compound, space group, system, method, remark, result
ordered PtS1.4Se0.6, P3m1, ordered P3m1 structure with 20% unlike-atom pairs, LDA, -, N(E) within ~0.4 eV of EF 0.190 states/eV per atom
Sr3Fe2O6, I4/mmm, -, MS2, -, N(E) within ~0.4 eV of EF 0.239 states/eV per atom; spin polarization near EF -55.55 %; maximum atom-resolved spin moment 0.979 μB
VWNb2O8, C2/m, -, PBE+U, not the ground state, N(E) within ~0.4 eV of EF 0.456 states/eV per atom; spin polarization near EF -9.89 %; maximum atom-resolved spin moment 1.921 μB
Ni9Fe2Mn, P4/mmm, "(001) biaxial strain, ε = +1%", WC, -, N(E) within ~0.4 eV of EF 0.789 states/eV per atom; spin polarization near EF -36.29 %; maximum atom-resolved spin moment 3.307 μB
Mo3ReS4Se4, P-6m2, -, PBE+D3(BJ), -, N(E) within ~0.4 eV of EF 0.249 states/eV per atom; spin polarization near EF 18.07 %; maximum atom-resolved spin moment 0.410 μB
Pb2CGe, P3m1, -, PBE, -, N(E) within ~0.4 eV of EF 0.290 states/eV per atom
ReThB4, Cmmm, -, TPSS, -, N(E) within ~0.4 eV of EF 0.259 states/eV per atom
Mo2WTaSe8, Cm, +1.5% uniaxial deformation along [001], GFN1-xTB (tight binding), -, N(E) within ~0.4 eV of EF 0.302 states/eV per atom; E_strain 1.833 meV atom⁻¹; uniaxial tensile stress (negative in compression) 2.066 GPa
Ge2BiSb3Te8, R3m, "(0001) biaxial strain, ε = -0.5%", PBE, -, N(E) within ~0.4 eV of EF 0.405 states/eV per atom; E_strain 0.330 meV atom⁻¹; direction-averaged in-plane stress σip (positive for tension) -0.344 GPa
In8IrLa2, P4/mmm, -, PBEsol, -, N(E) within ~0.4 eV of EF 0.401 states/eV per atom
In9Co2K, P6/mmm, "(10-10) biaxial strain, ε = -1.5%", r2SCAN, -, N(E) within ~0.4 eV of EF 0.288 states/eV per atom; E_strain 3.637 meV atom⁻¹; direction-averaged in-plane stress σip (positive for tension) -1.719 GPa
V2Cu3Sb4, P6_3/mmc, -2.25% uniaxial deformation along [1-100], r2SCAN, -, N(E) within ~0.4 eV of EF 0.428 states/eV per atom; E_strain 5.088 meV atom⁻¹; uniaxial tensile stress (negative in compression) -3.830 GPa
Al6Ni2PtRh3, P4mm, "(001) biaxial strain, ε = -0.75%", AM05, -, N(E) within ~0.4 eV of EF 0.378 states/eV per atom; E_strain 0.472 meV atom⁻¹; direction-averaged in-plane stress σip (positive for tension) -0.864 GPa
Co9NbTa2, P4/mmm, +1.5% uniaxial deformation along [110], PBE, -, N(E) within ~0.4 eV of EF 1.091 states/eV per atom; E_strain 2.925 meV atom⁻¹; uniaxial tensile stress (negative in compression) 5.216 GPa
ReWMoO9, P2/m, -, PBEsol, -, N(E) within ~0.4 eV of EF 0.125 states/eV per atom
Mo3NbS8, Pmm2, +3% uniaxial deformation along [001], r2SCAN+D3(BJ), -, N(E) within ~0.4 eV of EF 0.218 states/eV per atom; E_strain 9.840 meV atom⁻¹; uniaxial tensile stress (negative in compression) 5.846 GPa
ordered WGe0.5Si1.5, I4_1md, -, r2SCAN, doubtful, N(E) within ~0.4 eV of EF 0.121 states/eV per atom
SrSbNO2, I4/mcm, -, PBEsol, doubtful, N(E) within ~0.4 eV of EF 0.120 states/eV per atom
Ga2Cu9Au, P3m1, -, AM05, -, N(E) within ~0.4 eV of EF 0.296 states/eV per atom
Nb2HfPb3O9, Cmmm, -, PBEsol, -, N(E) within ~0.4 eV of EF 0.301 states/eV per atom
Sn4S3Se3Te2, Pm, constrained to the Pt4S3Se3Te2 lattice, PBE+D3(BJ), -, N(E) within ~0.4 eV of EF 0.288 states/eV per atom
B2 AgMg, Pm-3m, -, LAK, -, N(E) within ~0.4 eV of EF 0.280 states/eV per atom
Ru5Mo, P-3m1, on the lattice of Ru5Co, PBEsol, -, N(E) within ~0.4 eV of EF 0.826 states/eV per atom
GeBiSbTe4, C2/m, "under biaxial strain of -2.4% in the (001) plane, other dimensions fixed", PBEsol, "doubtful: the average over energy may be far from the value at the Fermi level itself, and can even change the other way", N(E) within ~0.4 eV of EF 0.437 states/eV per atom